Calculated properties

According to PBEsol, the band of the C-H stretch of CH bonded to two C and Hf (4 modes per cell) at the reacting site after the step O-H* + Hf(MeCp)2Me(OMe) → O-Hf(MeCp)Me(OMe)* + MeCpH on SiO2(101) (α-cristobalite, 4.9 single silanols/nm²) (in-plane cell area of 1.6 nm²) (remark: not checked against measurements; the product may have lower forms; rough, from few k-points) has an integrated IR absorption intensity per cell, summed over both in-plane polarisations of 15 km/mol.
According to PBEsol, isolated Ag(ads) on biaxially strained W(110) (ε = −3%, compressive) (remark: the same calculation in r2SCAN+rVV10 missed its lab check on metal adatoms) has an adsorption energy relative to the free atom (negative = bound) of -3.066 eV.
At the r2SCAN+rVV10//rev-vdW-DF2 level, adsorbed NH2NH on Rh(211) with preadsorbed Cl at 5.6 atoms/nm² (in-plane cell area 1.07 nm²) (remark: the same calculation in rev-vdW-DF2 missed its lab check on clean surfaces; the slab's lower magnetic state isn't used) shows an E_f (vs. NH3(g), H2(g)) of 0.64 eV and a ΔΔE_ads vs. clean surface (positive = weaker binding) of 0.34 eV.
According to ωB97M-V/SMD//B3LYP-D4, HBr attack on an Al(OH)2(H2O)-AsH2 cluster representing AlAs with Al–As bond rupture in aqueous medium (reactants plus 3 explicit H2O, preformed etchant complex conc. 1 M, direct non-adduct route) (remark: this method missed its lab check; the metal has fewer neighbors than in many solids, so may react far more easily than its film; the metal may hold too few waters; ωB97M-V's barriers on metals are below measured ones) has an overall free-energy barrier ΔG‡ (25 °C, largest climb from the reactants or any earlier minimum) of 52.3 kJ mol⁻¹ and a decadic logarithm of the Eyring–Polanyi rate per bond in s⁻¹ at 25 °C with the pre-formed etchant complex at 1 mol dm⁻³ of 3.6.
At the r2SCAN+rVV10 on rev-vdW-DF2 geometries level, an ordered monolayer of the phosphonic acid C4H11O3P (R-PO(OH)2 → RPO3* + H2, R = butyl) on (111) face of bare platinum (remark: this kind of calculation missed its lab check) shows an energetically most favorable coverage on a per-molecule basis (out of 3.75, 4.28 and 5) of 4.28 molecules/nm².
According to HISS, a Si dangling bond (backed by three Si, a centre of the Pb family) near the interface of SiO2 on Si(001), model 2 (1.2 Å into the Si from interface 2, total charge 0, reaction: Si-H + NH3 → Si-NH2 + H2) (remark: one path at one site in one model; the bonds that change differ from those named; the products have a lower arrangement; not checked against measurements) has a reverse reaction barrier of 0.78 eV and an E_FS − E_IS of 1.43 eV.
At the r2SCAN level, a near-interface V_O–S complex for SiO2 on Si0.5Ge0.5(001) pseudomorphically strained to Si (d_int = 0.3 Å (in Si0.5Ge0.5, from interface #1)) (remark: one site in one model; shallow levels aren't counted) shows a defect charge q stable over the whole Si0.5Ge0.5 bandgap of 0.00 e.
According to HSE06, a Vac_{O}-Zr_{La} pair in hexagonal lanthanum sesquioxide (energetically preferred configuration in each charge state) (remark: the supercell may bias an open shell's anisotropy; not checked against measurements) has a rate of change of the formation energy with equibiaxial tensile strain in (001), charge +2, Fermi level at the top of the valence band of 204 meV/%, a strain derivative of the defect formation energy for uniaxial stress along [100] (tensile strain positive), charge state +2, E_F at the VBM, minimum over defect orientations of 34 meV/% and a max ∂E_form/∂ε for [100] uniaxial stress, tension positive, maximum taken over orientations, charge state q = +2, ε_F = VBM of 37 meV/%.
According to HSE06 on r2SCAN geometries, an O atom (bonded to 4 Zn at 1.90 to 1.98 Å) in amorphous Ga-Zn oxide (Ga:Zn = 1:1) (defect-free, quenched sample 4) (remark: such values missed their lab check; a learned potential made the glass) has a ¹⁷O quadrupole coupling constant (C_Q) of -1.38 MHz.
At the HSE06 level, Ga on As's site next to N on As's site in zinc-blende GaAs (space group F-43m) (charge 0, spin 1, about Cs symmetry, nucleus: As with 4 Ga at 2.44 to 2.56 Å, 3.81 Å from the atom with the most spin, mean of 2 alike) (remark: the ground state is unsure) shows a ⁷⁵As NQCC of 17.6 MHz, a quadrupole asymmetry parameter of 0.33, a net spin within the atom's Voronoi cell of 0.036 electrons, a s contribution to the site's PAW-sphere spin magnetisation of 0.003 electrons and a p-projected spin magnetization within the atom's PAW sphere of 0.018 electrons.
According to rev-vdW-DF2, SiH2I2* → SiH2I* + I* on Ni-precovered, Si-terminated NiSi2(111) (15.6 Ni/nm²) (in-plane cell area 1.15 nm²) (remark: this method missed its lab check on clean surfaces' barriers; it binds differently on the clean surface) has a coverage-induced shift of the transition-state energy from its clean-surface value, both relative to the gas phase of -2.29 eV.
At the level of a mean-field microkinetic model on RPBE//rev-vdW-DF2 (worse than guessing on published processes), thermal ALD of CoAl on Al/Co-terminated CoAl(110) from Co(EtCp)2, then Al(CH3)3, then H2 (doses: 10 Pa for 2 s then 100 Pa for 10 s then 100 Pa for 10 s, with 5 s purges) (remark: this model missed its lab check; the model has no sink for the precursor's carbon, so any that stays limits growth; no growth of CoAl, with solid C favoured; that may be false, as this functional puts deposition too far uphill) shows a net Al gain per ALD cycle at a substrate temperature of 400 °C of 0.37 atoms/nm².
At the PBEsol ΔSCF on r2SCAN+rVV10 geometries level, a C atom (in C6H18N3Ta; bonded to 3 H and N; one of 6 alike) of the adsorbed product of the step O-H* + O-Ta(NMe2)4* → (O)2Ta(NMe2)3* + HNMe2 (earlier: Ta(NMe2)5 binds at O-H and loses NMe2 as HNMe2) on amorphous Ta2O5 with 4.7 OH groups/nm² (θ = 0.79 nm⁻²) (remark: its lab check passed, but had no case like this; one small patch, and a learned potential made the glass; the surface is metastable, as it has a lower form; the product may have lower forms) shows a C 1s core-level binding energy (CLBE, from the surface's pre-adsorption vacuum level, aligned to one measured peak) of 290.53 eV.
At the HISS level, a Sn_{In}-N_{O} pair in indium gallium zinc oxide (space group P2/m) (cation-ordered cell, In site with 6 O neighbours (mean In–O 2.19 Å), O site with 1 Ga + 3 In neighbours (mean 2.15 Å), total moment 1 μB at q = +3 and 2 μB at q = +2, metastable configuration at q = +2) (remark: it has rearranged away from the named sites; one charge is never the lowest (negative U); the pair isn't bound at some charges) shows a mass-weighted structural difference ΔQ = (Σ m_i ΔR_i²)^½ between charge states +3 and +2 of 7.19 amu^½ Å and a peak atomic displacement for the +3/+2 charge-state pair of 0.61 Å.
According to ωB97M-V/SMD//B3LYP-D4 with no outer waters, [Ir(C2H7NO)(H2O)4]3+ (solvent: water) (octahedral, singlet, ligand bound by 1 alcohol OH and 1 amine N, protonated at coordinated alcohol O; ligand, in any protonation state: ethanolamine) has a Wiberg index of the iridium–amine nitrogen bond of 0.55, a Wiberg bond order from iridium to the ligand's alcohol OH of 0.39, a lowest Ir–H2O bond order (Wiberg) of 0.30 and a maximum Ir–OH₂ Wiberg bond index of 0.39.
At the rev-vdW-DF2 + harmonic transition-state theory level, S penetration into Ti5Si3(0001) (Si/Ti termination) (2.1 S/nm², most stable surface site → most stable subsurface site within the top 2.15 Å) (remark: not checked against measurements) shows a decimal logarithm of the rate constant k in reciprocal seconds at 200 °C of -18.5, a decimal logarithm of the rate constant k in reciprocal seconds at 300 °C of -13.1 and a decimal logarithm of the rate constant k in reciprocal seconds at 400 °C of -9.3.